Q: What does optB88-vdW//rev-vdW-DF2 give for the surface step Al(CH3)3I* → Al(CH3)2I* + CH3* on aluminum/copper-terminated θ-CuAl2(101) (remark: this method puts whole depositions too far uphill; an adsorbate has partly split)?
A: The reaction energy relative to isolated adsorbed species, without coadsorbate interactions is -0.49 eV.

Q: What does r2SCAN give for a free-standing (100) nanofilm (thickness 1.22 nm) of cubic AlPt in #198 (10 at. layers, each face Al/Pt-term. and cut 0.92 Å above next Al/Pt layer, ordered H(ads) on top face, 4.2 at./nm², T = 300 K, I ∥ lower-conductance in-plane <100>) (remark: not checked against measurements)?
A: The G_ball/W is 4.25 G₀/nm, the conductance per unit cross-section in the ballistic limit is 0.270 ×10¹⁵ S/m², the bulk-normalized ballistic conductance per area is 1.34, the (σ/τ)/(σ/τ)_bulk at equal constant τ is 1.09 and the fraction of the adsorbate-free film's ballistic conductance along the same lattice direction is 0.851.

Q: What does HSE06-D3(BJ)//r2SCAN+rVV10 give for the etch step *Al + *NH + HF(g) + NH3(g) → *Al-F + *NH-H + NH3(g) (HF splitting its H-F bond over Al and NH, with NH3 as the proton's relay) on AlN(10-10), with one NH2 on each top Al and one H on each top N (0.93 nm² cell) (remark: not checked against measurements; a barrierless path may exist; a higher saddle may lie on the way; other bonds change too; the saddle covers only a later part of the step)?
A: The energy barrier measured from an intermediate state is 0.54 eV, the transition-state energy relative to the separated reactants is -0.93 eV and the effective activation energy E_a,eff (largest rise from any state to any subsequent state, desorption included) is 0.95 eV.

Task: estimate the transition-state theory with Eckart tunneling on ωB97M-V//ωB97X-D3(BJ) result for SiBr4 + SiCl4 → SiBr3Cl + SiBrCl3 (gas-phase ligand exchange) (remark: not checked against measurements).
Answer: common logarithm of the limiting high-pressure reaction probability per collision at 100 °C -35.2, common logarithm of the limiting high-pressure reaction probability per collision at 200 °C -28.8, common logarithm of the limiting high-pressure reaction probability per collision at 300 °C -24.7 and common logarithm of the limiting high-pressure reaction probability per collision at 400 °C -21.8

Q: What does LC-ωPBE-D3(BJ)/SMD//B3LYP-D4 give for the aqueous cleavage of the Ge-O bond of GeF3-OSi(OH)3 (a cluster model of a silicate of Ge) by H2O2 (keeping its O-O bond) (3 further explicit waters, etchant at 1 mol/L, associative path) (remark: this method missed its lab check; no saddle was found, so a constrained structure stands in for it)?
A: The Gibbs free energy of the first transition state (Ge-O bond formation) relative to the separated reactants at 25 °C is 20.8 kJ/mol.

Task: estimate the r2SCAN result for F on O's site next to Zr on La's site in hexagonal La2O3 in P-3m1 (charge 0, on the O site with 6 La at 2.73 Å) (remark: such values missed their lab check, which had only other elements).
Answer: initial-state La 3d core-level shift ΔE_B with respect to the perfect crystal for the atom at 5.1 Å from the defect centre -0.13 eV

Task: estimate the optB88-vdW//rev-vdW-DF2 result for the reaction ScI* → Sc* + I* on Sc/Si-terminated ScSi(010) (axes c < a < b) (remark: the same calculation in rev-vdW-DF2 missed its lab check).
Answer: forward activation barrier from the adsorbed reactant 0.58 eV

Task: estimate the r2SCAN result for Ni on Ga's site at the P core of the 30° Shockley partial in GaP in F-43m (Burgers vector 1/6⟨112⟩, line along ⟨110⟩, glide plane (111), core structure: glide set, with its core atoms paired along the line, one defect per 15.4 Å of line) (remark: this method missed its lab check in Si; includes the potential of a charged line, which depends on the cell).
Answer: E_b to the dislocation (E_b > 0 attractive), E_F − E_VBM = 0.29 eV 0.61 eV and E_b to the dislocation (E_b > 0 attractive), E_F − E_VBM = 1 eV 0.79 eV

Q: What does transition-state theory on r2SCAN+rVV10 with PBEsol's prefactor give for an isolated Mg atom adsorbed at the B-type ledge of Pt(111) (triangular microfacet geometry) (remark: this method missed its lab check on barriers; the slab's magnetism may be an artefact)?
A: The terrace hopping rate per path at 25 °C is 1e+10 s⁻¹, the terrace hopping rate per path at 100 °C is 3.3e+10 s⁻¹ and the terrace hopping rate per path at 250 °C is 1.2e+11 s⁻¹.

Task: estimate the HSE06 ΔSCF on r2SCAN geometries result for a Zn atom (neighbours O at 1.93, 1.95, 2.11 and 2.16 Å; nearest metal Ga at 2.98 Å; 3.5 Å from the defect) at an O vacancy (charge +2; the missing O was bonded to 1 In and 2 Ga; nearest metals Ga at 2.0 Å, In at 2.1 Å, In at 2.8 Å, Ga at 3.0 Å and Ga at 3.1 Å) in amorphous InGaZnO4 (cooled at 270 K/ps) (remark: not checked against measurements; a learned potential made the glass; without the cell's charged background, about 0.2 eV higher per unit of positive charge).
Answer: Zn 2p chemical shift in binding energy, referenced to the average of all Zn sites in the defect-free film 1.01 eV

Task: estimate the rev-vdW-DF2 result for an adlayer of CH3 on the Al-terminated (100) surface of NiAl (lateral cell area: 1.0 nm²) (remark: not checked against measurements).
Answer: ΔE_ads per adsorbate (mean, 11.0 nm^-2, negative = exothermic) -2.08 eV

Task: estimate the RPBE//rev-vdW-DF2 result for SiH3/CH2CHCH2-covered δ-Ni2Si(100) (b < a < c, Ni-terminated, 2.9 CH2CHCH2/nm²) (lateral cell area: 1.05 nm²) (remark: the same calculation in rev-vdW-DF2 missed its lab check on clean surfaces; the layer rearranges into a higher form than its reference, and a lower one may exist).
Answer: formation energy relative to SiH4(g) and H2(g) -0.36 eV and change in adsorbate binding energy from the clean surface (positive = weakened, negative = strengthened) 0.94 eV

Q: What does PBEsol ΔSCF on HSE06 geometries give for an O atom (bonded to 1 H at 0.97 Å, 1 Zn at 2.15 Å and 2 In at 2.30 to 2.40 Å; bonded to the added H; 6.9 Å into the amorphous InGaZnO4 from the other interface) at an O vacancy with added 2 H (charge +2; 6.8 Å into the amorphous InGaZnO4 from the interface) in a stack of amorphous Al2O3 on amorphous InGaZnO4 (remark: atoms' shifts narrowly missed their lab check; one small model of the interface; includes a wider rearrangement of the stack; atoms move off their sites)?
A: The XPS binding-energy shift of O 1s from the same atom's defect-free value is 2.01 eV, the O 1s chemical shift due to initial-state effects, relative to the same atom in the defect-free system is 1.44 eV and the final-state contribution to the O 1s core-level shift relative to the same atom without the defect is 0.57 eV.

Q: What does r2SCAN+rVV10 on rescaled r2SCAN geometries give for vacancy-trapped carbon in tetragonal Ta in #136 (most stable inequivalent Ta site, C coordinated by 7 Ta, host Ta relaxed off their lattice sites) (remark: not checked against measurements; includes the vacancy's move to another kind of site)?
A: The binding energy of interstitial carbon to the vacancy excluding ZPE (positive for attraction) is 0.36 eV and the vacancy trap binding energy for the carbon interstitial (attraction positive, r2SCAN ZPVE included) is 0.37 eV.

Q: What does r2SCAN ΔSCF on r2SCAN+rVV10 geometries give for a C atom (in C2H6N; bonded to 3 H and N; one of 2 alike) of the adsorbed product of the step ZrCp(NMe2)3 → Zr(C5H5)(NMe2)2* + NMe2* on unpassivated germanium (100) in the p(2×2) tilted-dimer structure (adsorbed at a surface density of 0.78 × 10¹⁴ per cm²) (remark: not checked against measurements; the product may have lower forms)?
A: The ΔE_B(C 1s) vs. gas-phase CpZr[N(CH3)2]3 (C bonded to 3 H and N) is -0.87 eV, the initial-state part of the C 1s shift (relative to C bonded to 3 H and N in gaseous ZrCp(NMe2)3) is 0.77 eV and the final-state effect on the C 1s BE shift relative to C bonded to 3 H and N in gaseous ZrCp(NMe2)3 is -1.64 eV.

Task: estimate the HSE06 result for a cobalt atom occupying a titanium lattice site in antiferrodistortive TiSrO3 (charge -2, spin 3/2, about Ci symmetry, nucleus: Ti with 6 O at 1.81 to 2.05 Å, 3.86 Å from the atom with the most spin, mean of 4 alike) (remark: hardly checked against measurements for such a metal; some of the distortion may be the host's own).
Answer: smallest-magnitude principal value of the ⁴⁷Ti hyperfine tensor -0.91 MHz, intermediate-magnitude principal value of the ⁴⁷Ti hyperfine tensor -0.98 MHz, ⁴⁷Ti principal hyperfine coupling constant (largest in magnitude) -1.56 MHz and core-polarization contribution to the ⁴⁷Ti isotropic hyperfine coupling 0.21 MHz

Task: estimate the HSE06 result for a Ga dangling bond (backed by three N) near the interface of SiO2 on the polar faces of GaN (0.7 Å into the GaN from interface 1, the Ga face, (0001), of GaN against SiO2, total charge 0, reaction: among the atoms of Ga-F + H2O, a step that breaks Ga-F, Ga-O and Ga-O and forms Ga-O, Ga-O and Ga-F) (remark: one path at one site in one model; a more direct path may be much lower; not checked against measurements).
Answer: activation energy of the forward reaction 0.23 eV and activation energy for the reverse reaction, E_a,r 1.70 eV

Task: estimate the RPBE//rev-vdW-DF2 result for the reaction Sc(Me-amd)Cp2* → Sc(Me-amd)(Cp)* + (Cp)* on Al/Sc-terminated Al3Sc(111) precovered with 15.3 Al per nm² (2.03 nm² cell, Me-amd: N,N'-dimethylacetamidinate) (remark: the surface itself rearranges; the layer rearranges into a higher form than its reference, and a lower one may exist; the path may rise further; only an estimate, as no saddle converged).
Answer: transition-state energy referenced to the vapour-phase reactant 1.81 eV

Task: estimate the LAK on r2SCAN geometries result for an H atom (of a hydroxyl; nearest O at 0.974 and 1.91 Å; its O has Ga at 1.88 Å (which has 4 O), In at 2.10 Å (6 O)) at interstitial H (charge -1; as a hydroxyl; nearest metals Ga at 2.5 Å, Ga at 2.6 Å, In at 2.8 Å, Ga at 2.8 Å and Ga at 3.6 Å) in amorphous In-Ga-Zn oxide (In:Ga:Zn = 1:4:1) (remark: such values missed their lab check, which had only other elements; a learned potential made the glass; metals trap two of the electrons, and in HSE06 such forms are almost never as stable as charge +1).
Answer: C_Q(²H) 0.261 MHz and EFG asymmetry parameter η 0.09

Q: What does PBEsol ΔSCF on r2SCAN+rVV10 geometries give for a C atom (bonded to H and 2 C) of intact adsorbed hexafluoroacetylacetone (enol) on bare In0.5Ga0.5As(110) (coverage 0.69 per nm²) (remark: its lab check passed, but had no case like this; the alloy is an ordered stand-in)?
A: The binding energy E_b of the carbon 1s level with respect to the vacuum level of the surface without adsorbates (calibrated to one measured line) is 289.18 eV.

Task: estimate the r2SCAN on HSE06 geometries result for an iridium atom occupying a titanium lattice site in rutile TiO2 (charge state +1, spin S = 1, roughly D2h local symmetry).
Answer: total net spin on iridium atoms 1.07 electrons, total net spin on oxygen atoms 0.90 electrons and total net spin on titanium atoms 0.03 electrons

Task: estimate the ωB97M-V//r2SCAN+rVV10 result for the reaction Al(acnac)* + F* + Hacnac(g) → Al(acnac)2* + HF(g) (acnac = 4-iminopent-2-en-2-olate) at a top Al atom (originally bonded to 6 F) on α-AlF3(01-12) at its sixfold site (1.92 nm² cell) (remark: not checked against measurements; a state may be metastable).
Answer: reaction energy of the ligand's uptake -0.14 eV

Q: What does r2SCAN ΔSCF on r2SCAN+rVV10 geometries give for a surface Mo atom (bonded to 10 Mo, and to F and Si of the adsorbate; level with the adsorbate-free surface's top heavy atom) beside intact adsorbed SiF2 on bare Mo(110) (coverage 0.89 per nm²) (remark: its lab check passed, but had no case like this)?
A: The Mo 3d5/2 core-level binding energy relative to E_F (calibrated against one experimental peak) is 227.81 eV, the Mo 3d5/2 BE shift from the substrate signal is -0.09 eV, the initial-state term of ΔE_B(Mo 3d5/2) relative to the substrate line is 0.03 eV and the Mo 3d5/2 final-state shift vs. the substrate line is -0.12 eV.

Task: estimate the r2SCAN+rVV10 on r2SCAN geometries result for the recoil ejection of TiO from the surface of initially clean TiN(100) with 8.4 O atoms added per nm² (whole TiO group kicked away from the surface along its normal, ligands shared with neighbours included, 5 Ti-N and 1 O-Ti surface bonds, Ti 1.80 Å below the topmost atom, 0.71 nm² slab cell at 0 K) (remark: not checked against measurements).
Answer: neutral TiO removal energy at frozen geometry 10.62 eV